{"formula": "ordered CuTi2Sb0.5P2.5", "sg": "Fmm2, no. 42", "xc": "GGA-PBEsol", "remark": "doubtful", "energy of mixing from CuTi2Sb3 and CuTi2P3 in the P-4m2 structure [meV/atom]": 69.32}